* amorphous Ga-Zn oxide (Ga:Zn = 2:1), O atom (of a hydroxyl; neighbours Ga at 1.90 Å (which has 3 O), Zn at 1.95 Å (4 O); H at 0.988 Å; 0.99 Å from the defect) at interstitial H (charge -1; as a hydroxyl; nearest metals Ga at 2.3 Å, Zn at 2.5 Å, Ga at 2.7 Å, Zn at 2.8 Å and Ga at 2.9 Å): r2SCAN (remark: such values missed their lab check; a learned potential made the glass; metals trap two of the electrons) quadrupole coupling C_Q of ¹⁷O 5.92 MHz, field-gradient asymmetry η 0.68
* amorphous indium gallium zinc oxide with an atomic ratio of In:Ga:Zn = 3:2:1, O atom (bonded to 2 Ga and 1 Zn; 3.80 Å from the defect) at an O vacancy (charge +2; the missing O was bonded to 2 In, 1 Ga and 1 Zn; nearest metals Ga at 2.0 Å, In at 2.1 Å, Zn at 2.2 Å, In at 2.2 Å and In at 3.4 Å): LAK on r²SCAN geometries (remark: such values missed their lab check; a learned potential made the glass) quadrupole coupling C_Q of ¹⁷O 4.84 MHz
* amorphous GaZnO_x (Ga/Zn = 1/1), O atom (bonded to 1 Ga and 3 Zn at 1.87 to 2.21 Å), defect-free quenched configuration #5: HSE06 on r²SCAN geometries (remark: such values missed their lab check; a learned potential made the glass) quadrupole coupling C_Q of ¹⁷O -3.26 MHz
* amorphous InZnO_x (In/Zn = 5/1), O atom (bonded to 3 In and 1 Zn at 2.01 to 2.36 Å), defect-free quenched configuration #5: HSE06 on r²SCAN geometries (remark: such values missed their lab check; a learned potential made the glass) quadrupole coupling C_Q of ¹⁷O 1.77 MHz
* amorphous GaZnO_x (Ga/Zn = 5/1), O atom (of a hydroxyl; neighbours Ga at 1.96 Å (which has 5 O), Ga at 1.97 Å (5 O); H at 0.974 Å; 0.97 Å from the defect) at interstitial H (charge -1; as a hydroxyl; nearest metals Ga at 2.4 Å, Ga at 2.5 Å, Ga at 2.5 Å, Ga at 2.7 Å and Ga at 2.9 Å): LAK on r²SCAN geometries (remark: such values missed their lab check; a learned potential made the glass; metals trap two of the electrons; includes a lasting rearrangement of the glass) quadrupole coupling C_Q of ¹⁷O -6.64 MHz, field-gradient asymmetry η 0.76
* amorphous In-Ga oxide (In:Ga = 1:1), O atom (bonded to 2 In and 1 Ga; 3.88 Å from the defect) at an O vacancy (charge 0; the missing O was bonded to 3 Ga; nearest metals Ga at 1.4 Å, Ga at 1.9 Å, Ga at 2.3 Å, In at 3.4 Å and Ga at 3.7 Å): LAK on r²SCAN geometries (remark: such values missed their lab check; a learned potential made the glass) quadrupole coupling C_Q of ¹⁷O 5.73 MHz
* amorphous GaZnO_x (Ga/Zn = 1/2), O atom (bonded to 1 Ga and 3 Zn; 3.34 Å from the defect) at an O vacancy (charge 0; the missing O was bonded to 1 Ga and 3 Zn; nearest metals Ga at 1.4 Å, Zn at 2.0 Å, Zn at 2.4 Å, Zn at 2.5 Å and Ga at 3.4 Å): r2SCAN (remark: such values missed their lab check; a learned potential made the glass; includes a lasting rearrangement of the glass) quadrupole coupling C_Q of ¹⁷O 2.67 MHz, field-gradient asymmetry η 0.83
* amorphous indium gallium zinc oxide with an atomic ratio of In:Ga:Zn = 1:4:1, O atom (bonded to 1 In, 1 Ga and 1 Zn; 2.98 Å from the defect) at interstitial H (charge -1; as H on metal; nearest metals Ga at 1.6 Å, Zn at 1.8 Å, Ga at 2.8 Å, Ga at 2.9 Å and In at 3.1 Å): r2SCAN (remark: such values missed their lab check; a learned potential made the glass; usually not the lowest form at this charge; includes a lasting rearrangement of the glass) quadrupole coupling C_Q of ¹⁷O -4.85 MHz, field-gradient asymmetry η 0.85
* amorphous indium gallium zinc oxide with an atomic ratio of In:Ga:Zn = 1:2:1, O atom (bonded to 1 In and 2 Ga; 3.59 Å from the defect) at an O vacancy (charge 0; the missing O was bonded to 1 In, 1 Ga and 1 Zn; nearest metals Ga at 1.7 Å, Zn at 1.7 Å, In at 2.9 Å, Ga at 3.1 Å and Ga at 3.2 Å): HSE06 on r²SCAN geometries (remark: such values missed their lab check; a learned potential made the glass; includes a lasting rearrangement of the glass) quadrupole coupling C_Q of ¹⁷O 4.92 MHz
* amorphous In-Ga oxide (In:Ga = 1:5), O atom (bonded to 2 In and 1 Ga at 1.88 to 2.15 Å), defect-free, quenched sample 3: r2SCAN (remark: such values missed their lab check; a learned potential made the glass) quadrupole coupling C_Q of ¹⁷O 5.49 MHz, field-gradient asymmetry η 0.43
* amorphous In-Ga-Zn oxide (In:Ga:Zn = 5:1:3), O atom (bonded to 3 In; 3.08 Å from the defect) at an O vacancy holding two H (charge +2; as one H on metal and a hydroxyl; the missing O was bonded to 2 In and 2 Zn; nearest metals In at 1.9 Å, Zn at 2.1 Å, Zn at 2.2 Å, In at 2.6 Å and Zn at 3.7 Å): HSE06 on r²SCAN geometries (remark: such values missed their lab check; a learned potential made the glass) quadrupole coupling C_Q of ¹⁷O 5.40 MHz
* In₂O₃ (amorphous), O atom (bonded to 4 In; 3.23 Å from the defect) at two interstitial H from a split H2 (charge 0; as one H on metal and a hydroxyl; the metals nearest to either H are In at 1.7 Å, In at 2.7 Å, In at 2.8 Å, In at 2.9 Å and In at 3.2 Å): LAK on r²SCAN geometries (remark: such values missed their lab check; a learned potential made the glass; includes a lasting rearrangement of the glass) quadrupole coupling C_Q of ¹⁷O -2.30 MHz
* amorphous indium gallium zinc oxide with an atomic ratio of In:Ga:Zn = 2:1:3, O atom (bonded to 3 In and 1 Zn at 1.87 to 2.23 Å), defect-free quenched configuration #5: r2SCAN (remark: such values missed their lab check; a learned potential made the glass) quadrupole coupling C_Q of ¹⁷O 2.33 MHz, field-gradient asymmetry η 0.71
* amorphous In-Ga oxide (In:Ga = 3:1), O atom (neighbours In at 2.05 Å (which has 5 O), In at 2.09 Å (5 O), In at 2.19 Å (5 O); 2.44 Å from the defect) at interstitial H (charge -1; as H on metal; nearest metals In at 1.8 Å, In at 1.9 Å, In at 2.9 Å, In at 3.2 Å and In at 3.3 Å): HSE06 on r²SCAN geometries (remark: such values missed their lab check; a learned potential made the glass; usually not the lowest form at this charge) quadrupole coupling C_Q of ¹⁷O 5.15 MHz, field-gradient asymmetry η 0.77
* amorphous indium gallium zinc oxide with an atomic ratio of In:Ga:Zn = 1:3:6, O atom (bonded to 2 Ga; to 2 Ga and 1 Zn without the defect; 2.51 Å from the defect) at an O vacancy (charge +2; the missing O was bonded to 2 Ga and 1 Zn; nearest metals Ga at 1.8 Å, Zn at 1.9 Å, Ga at 2.7 Å, In at 3.1 Å and Zn at 3.1 Å): r2SCAN (remark: such values missed their lab check; a learned potential made the glass) quadrupole coupling C_Q of ¹⁷O 5.65 MHz, field-gradient asymmetry η 0.84
* amorphous InZnO_x (In/Zn = 1/5), O atom (bonded to 1 In and 3 Zn; 3.87 Å from the defect) at interstitial H (charge +1; as a hydroxyl; nearest metals In at 2.5 Å, Zn at 2.5 Å, Zn at 2.6 Å, Zn at 2.8 Å and Zn at 2.8 Å): HSE06 on r²SCAN geometries (remark: such values missed their lab check; a learned potential made the glass; includes a lasting rearrangement of the glass) quadrupole coupling C_Q of ¹⁷O 3.31 MHz